Calculated properties

## Fe5 Ta1 [Cmmm, orthorhombic]
r2SCAN results
mean Bader basin volume (Ta): 13.9 Å³
mean Bader basin volume (Fe): 12.3 Å³

## Fe5Ni4 [I4/mmm]
r2SCAN results
states at the Fermi level per eV per atom of its element (Fe 3d): 0.39
states at the Fermi level per eV per atom of its element (Ni 3d): 0.27

## Li2TaO3 [Fddd]
r2SCAN results
energy above hull: 103 meV/atom
cohesive energy: 5.84 eV/atom
density: 7.05 g/cm³
formation energy with spin-orbit coupling: -2.563 eV/atom

## Ba2 Mg7 [R3̄m, rhombohedral]
r2SCAN results
remark: metallic, and in good metals electrons carry most of the heat
bulk over shear modulus: 1.74
longitudinal sound speed: 4.18 km/s
transverse sound speed: 2.39 km/s
mean sound speed: 2.65 km/s
Debye temperature: 251 K
minimum lattice thermal conductivity: 0.51 W/(m K)

## CuVTe2 [P21/m]
r2SCAN results
magnetic moment: 0.50 μB/atom

## Ca2 Ge1 P2 [Cmc2₁, orthorhombic]
r2SCAN results
gap slope with pressure: -5.8 meV/GPa
calculated gap slope with log volume: 0.32 eV
calculated least direct gap slope with log volume: 0.73 eV
hydrostatic bulk modulus: 54.9 GPa

## Ba1 Cl6 Na1 U1 [P3̄1c, trigonal]
r2SCAN+U results
site moments (U): 2.72 μB

## Cd2 Hg1 Se3 [Cc, monoclinic]
r2SCAN+rVV10 results
distance to the next valence band: 0.00 eV

## In1 Pd2 Sc2 [Immm, orthorhombic]
r2SCAN results
states at the Fermi level per eV per atom of its element (Sc 3d): 0.73
states at the Fermi level per eV per atom of its element (Pd 4d): 0.21
states at the Fermi level per eV per atom of its element (In 5s): 0.020
states at the Fermi level per eV per atom of its element (In 5p): 0.65

## Al11 Pd1 Y1 [C2/m, monoclinic]
r2SCAN results
states at the Fermi level: 0.43 per eV per atom

## Cu4 Pd8 Y1 [I4/mmm, tetragonal]
r2SCAN results
reflectance (450 nm): 54 %
reflectance (550 nm): 55 %
reflectance (633 nm): 58 %
reflectance (650 nm): 58 %

## Y6Ru2Ag [Immm]
r2SCAN results
reflectance (450 nm): 55 %
reflectance (550 nm): 56 %
reflectance (633 nm): 56 %
reflectance (650 nm): 56 %